Simulation summary

Crystal & Symmetry & Case & Method & Result \\
\hline
zirconium titanium carbide (ZrTi$_3$C$_2$) & P$\bar{3}$m1 & Vac$_{\mathrm{Ti}}^{×}$, 36 atoms per supercell & PBEsol & electronic DOS in a window of about ±0.4 eV centered on the Fermi energy 0.854 states/eV per atom \\
Pd$_4$Ni$_2$Ge$_2$Si & Amm2 & Vac$_{\mathrm{Si}}^{×}$, 36 atoms per supercell & r2SCAN+rVV10 & electronic DOS in a window of about ±0.4 eV centered on the Fermi energy 0.388 states/eV per atom \\
GaAl2N2As & P3m1 & neutral N-on-As antisite (site 2 of 2), 48-atom cell & SCAN & electronic DOS in a window of about ±0.4 eV centered on the Fermi energy 0.075 states/eV per atom \\
Pt4AuCu & P4/mmm & neutral Au-on-Pt antisite (next to 4 Cu and 8 Pt), 24-atom cell & PBEsol & electronic DOS in a window of about ±0.4 eV centered on the Fermi energy 1.031 states/eV per atom \\
MgHfPt14 & P4/mmm & neutral Pt vacancy (site 5 of 5), 32-atom cell & r2SCAN+SOC & electronic DOS in a window of about ±0.4 eV centered on the Fermi energy 0.933 states/eV per atom \\
Ti$_2$V$_{10}$CrMo$_3$ intermetallic & Pmmm & - & PBEsol & electronic DOS in a window of about ±0.4 eV centered on the Fermi energy 1.409 states/eV per atom; G$_{VRH}$ 41.28 GPa; VRH-averaged elastic modulus E 116.0 GPa; maximum zone-centre vibrational frequency of the computational cell 293.3 cm-1; energy relative to the composition-weighted average of TiV$_5$Mo$_2$ and TiV$_5$Cr$_2$ in their I4/mmm forms 2.106 meV per atom; Poisson's ratio (Hill) 0.405 \\
Cd$_6$NiPtAu$_4$ intermetallic & I4/mmm & - & PBEsol & electronic DOS in a window of about ±0.4 eV centered on the Fermi energy 0.352 states/eV per atom; energy relative to the composition-weighted average of Cd$_3$PtAu$_2$ and Cd$_3$NiAu$_2$ in their P4/mmm forms 0.488 meV per atom \\
La2ZrRuAs2O2 & P-4m2 & - & optB88-vdW & electronic DOS in a window of about ±0.4 eV centered on the Fermi energy 0.289 states/eV per atom \\
scandium molybdenum silicide (Sc$_2$MoSi$_2$) & P4/mbm & Ta$_{\mathrm{Sc}}$, 1 out of 12 & r2SCAN+SOC & electronic DOS in a window of about ±0.4 eV centered on the Fermi energy 0.535 states/eV per atom \\
Ru4Pt & P63/mmc & Au substituting for Pt, 16.7% Au & r2SCAN+SOC & electronic DOS in a window of about ±0.4 eV centered on the Fermi energy 0.908 states/eV per atom \\
BaSr3Ta4Ir4 & I4mm & - & PBEsol & electronic DOS in a window of about ±0.4 eV centered on the Fermi energy 0.788 states/eV per atom; energy relative to the composition-weighted average of SrTaIr and BaTaIr in their P4/nmm forms 3.706 meV per atom \\
PtPd3Au2 & P4/mmm & - & r2SCAN-L & electronic DOS in a window of about ±0.4 eV centered on the Fermi energy 1.098 states/eV per atom \\
HfSnS$_2$Te$_2$ & P3m1 & - & optB88-vdW & electronic DOS in a window of about ±0.4 eV centered on the Fermi energy 0.281 states/eV per atom \\
Ti$_2$Ni intermetallic & I4/mcm & N$_{\mathrm{i}}^{×}$, 24 atoms per supercell & r2SCAN+rVV10 & electronic DOS in a window of about ±0.4 eV centered on the Fermi energy 1.218 states/eV per atom \\
ScZrIrAg intermetallic & F$\bar{4}$3m & Vac$_{\mathrm{Ir}}^{×}$, 32 atoms per supercell & HSEsol & electronic DOS in a window of about ±0.4 eV centered on the Fermi energy 0.581 states/eV per atom \\
titanium silver sulfide (Ti$_3$Ag$_3$S$_8$) & R$\bar{3}$m & Vac$_{\mathrm{S}}^{×}$ (next to 1 Ag and 3 Ti), 28 atoms per supercell & PBEsol & electronic DOS in a window of about ±0.4 eV centered on the Fermi energy 0.491 states/eV per atom \\